According to HSE06, Fe2Ir (C2/m) has a computed band gap of 0.00 eV.
According to PBEsol+U, α-Cu3V2O8 (P-1) has a largest spin moment on one atom of 0.685 μB.
At the mBEEF level, bromine substituting for oxygen (site 2 of 2) in CaIrO3-type magnesium metasilicate (1/36 substitution) (remark: doubtful: it includes the strain energy of another functional's geometry) shows a substitution energy of 11.29 eV.
According to r2SCAN, potassium manganese chloride (P4/mbm, No. 127) (remark: not the ground state) has a magnetic moment of 1.00 μB per atom.
At the AM05 level, cadmium substituting for gold in KAuC2 (P4/mmm, No. 123) (1/8 substitution) shows a computed widest gap near the Fermi level of 1.719 eV and a computed gap between filled and empty levels of 0.000 eV.
According to LDA+U, the (11-20) facet of CuAlF6 (R-3, No. 148) (t_film = 9.7 Å) has an ionization energy of 10.16 eV.
At the r2SCAN level, Y3NiIn2Ga3 (P-62m) shows a formation energy of -0.61 eV per atom.
At the MS0 level, the (11-20) facet of Cs2NaMnH6 (P-3m1, No. 164) (t_film = 6.2 Å) shows a largest spin moment on one atom of 1.956 μB.